Simulation summary

The (101) surface plane of Hf₄Ru₅Y in #123 (12.7 Å thick) was studied in HISS, where its theoretical electronic band gap equals 0.00 eV. AsF₂PSr₂ in #6 was studied in PBEsol+D3(BJ), where its theoretical electronic band gap equals 0.00 eV. Within r²SCAN+SOC, the (010) surface plane of AgFrS in #63 (13.7 Å thick) is found to have a theoretical electronic band gap of 1.74 eV. The (001) surface of Zr3Au2Zn4 in C2/m (7.0 Å film) was studied in GGA-PBEsol, where its theoretical electronic band gap equals 0.00 eV. Within PBEsol+D3(BJ), the (001) surface of Au2Ga5 in C2/c (4.9 Å film) is found to have a theoretical electronic band gap of 0.00 eV. Within GGA-PBEsol, Br₆GeRbSb in #149 is found to have a theoretical electronic band gap of 2.55 eV. Within r²SCAN, Ge₃NiPt₂Ti₃ in #44 is found to have a theoretical electronic band gap of 0.83 eV. Within r²SCAN, the (010) surface of ZnInGeAs3 in Cm (4.1 Å film) is found to have a theoretical electronic band gap of 1.46 eV. Within LDA, the (10-10) surface of SiSn in P-3m1 (3.7 Å film, hydrogen-capped) is found to have a theoretical electronic band gap of 1.57 eV. Within HISS+SOC, the (100) surface plane of AlBaGeZn₂ in #107 (8.9 Å thick) is found to have a theoretical electronic band gap of 0.00 eV. The (100) surface plane of Ag₄Cu in #63 (7.9 Å thick) was studied in HSEsol, where its theoretical electronic band gap equals 0.00 eV. A (11-20)-oriented film of Ba₅Sr₂ (t_film ≈ 10 Å, surface ∥ parent {110}_cubic, outermost Ba → La) was studied in HSE06, where its theoretical electronic band gap equals 0.00 eV. Within HSE06, the (110) surface plane of HfScZn₂ in #225 (4.6 Å thick) is found to have a theoretical electronic band gap of 0.00 eV. The (11-20) surface plane of ordered Mg₀.₄Zn₀.₆Se₀.₄Te₀.₆ in #160 (4.3 Å thick) was studied in HSE06, where its theoretical electronic band gap equals 3.02 eV. Within r²SCAN+SOC, AsBaGaRh₂ in #107 is found to have a theoretical electronic band gap of 0.00 eV. The (001) surface plane of CoNb₂Si₂ in #12 (15.9 Å thick) was studied in HSE06, where its theoretical electronic band gap equals 0.00 eV. The (001) surface of La8Al2Ge in C2/m (13.4 Å film) was studied in HSE06, where its theoretical electronic band gap equals 0.00 eV. ordered In₀.₈Ga₀.₂P₀.₆As₀.₄ in #44 was studied in HSEsol, where its theoretical electronic band gap equals 0.87 eV. The (0001) surface plane of Pd₂Se₃Sn in #164 (10.0 Å thick) was studied in HSE06, where its theoretical electronic band gap equals 0.00 eV. Within HSE06, the (11-20) surface of ZnSe in R3m (9.9 Å film) is found to have a theoretical electronic band gap of 2.93 eV. As measured, bulk ZnSe (zincblende, F-43m) has a band gap of 2.71 eV (300 K). AlS₃Si in #162 was studied in DD-r²SCANH, where its theoretical electronic band gap equals 3.66 eV. The (100) surface of SrNiAgGe in P4/nmm (7.9 Å film) was studied in vdW-DF3-opt2, where its theoretical electronic band gap equals 0.00 eV. The (001) surface of Rb3Mn2Br7 in I4/mmm (13.6 Å film) was studied in HSE06 (remark: not the ground state), where its theoretical electronic band gap equals 3.22 eV. Within optB88-vdW, a nanosheet of SSe₇Sn₃Ta in #6 (thickness 1 layer) is found to have a theoretical electronic band gap of 0.00 eV.